r2SCAN+rVV10 predicts that K3NdAc2Se6 [C2/m] has a formation energy of -2.07 eV atom⁻¹.